{"formula": "CuAgO", "sg": "Cmme", "xc": "MACE-MPA-0 (machine-learned potential)", "remark": "doubtful: the cell and its end members may not have kept one structure", "energy of mixing from Cu2O and Ag2O in the Pn-3m structure [meV/atom]": -18.98}